compound	system	theory	remark	F-Zn ICOHP (avg.), added F attached to 1 Zn [eV]	ICOBI bond index of the F–Zn bonds, averaged over added F with Zn coordination number 1
hydroxylated wurtzite ZnO(0001) with 5.6 nm⁻² bridging OH, dosed to an adsorbed HF coverage of 1.8 nm⁻²	1.08 nm² surface cell	r²SCAN+rVV10	a rebuilt layer, which a real surface needn't reach; from a provisional projection; the polar slab has an unscreened field	-1.61	0.18